{"formula": "monoclinic W3Mo2N5", "sg": "Cm, #8", "case": "neutral molybdenum vacancy (site 1 of 2), supercell of 30 atoms", "xc": "DFT (r2SCAN)", "density of states within about 0.4 eV of the Fermi level [states/eV per atom]": 0.435}